DFT results

With Quantum ESPRESSO (PBE, equivalent core), we obtain for H2P–Si–NH–Si–OH dimers an O 1s XPS peak shift of 0.15 eV, a Si 2p core-level shift of the left atom of 0.98 eV and a right-atom Si 2p core level shift of 1.41 eV.
With VASP (PBE, half hole), we obtain for the +1%-strained HO–Si(O)(O)–O–Si–CH3 dimer surface an O 1s XPS peak shift of 1.33 eV and a right-atom Si 2p core level shift of 1.25 eV.
With VASP (PBE, initial state), we obtain for a surface of H3CO–Si–CH2–Si(O)–OH dimers an O 1s XPS peak shift of 0.25 eV, a Si 2p core-level shift of the left atom of 0.65 eV and a right-atom Si 2p core level shift of 0.37 eV.
With VASP (PBE, half hole), we obtain for the F–Si(O)(O)–S–Si–OH surface dimer (ε = +0.5%) an O 1s XPS peak shift of -0.07 eV and a right-atom Si 2p core level shift of 1.40 eV.
With VASP (PBE, initial state), we obtain for the H–Si–O–Si–OH dimer configuration an O 1s XPS peak shift of -0.02 eV and a Si 2p core-level shift of the left atom of 0.41 eV.
With VASP (PBE, half hole), we obtain for the Si–O–Si dimer capped by H3CO– on the left and –SH on the right under +1.5% applied strain an O 1s XPS peak shift of 0.06 eV and a right-atom Si 2p core level shift of 1.32 eV.
Calculations on H3CO–Si(O)(O)–CH2–Si–Cl dimers at +1.5% strain with r2SCAN ΔSCF with a full core hole yield an O 1s XPS peak shift of 0.01 eV and a Si 2p core-level shift of the left atom of 2.77 eV.
Calculations on the H3CO–Si(O)(O)–Si–NH2 surface dimer under +0.5% strain with r2SCAN ΔSCF with a full core hole yield an O 1s XPS peak shift of 0.34 eV, a Si 2p core-level shift of the left atom of 2.56 eV and a right-atom Si 2p core level shift of 0.81 eV.
Calculations on F–Si(O)(O)–O–Si(NH)–H dimers at +1% strain with VASP (PBE, half hole) yield an O 1s XPS peak shift of -0.22 eV and a right-atom Si 2p core level shift of 1.29 eV.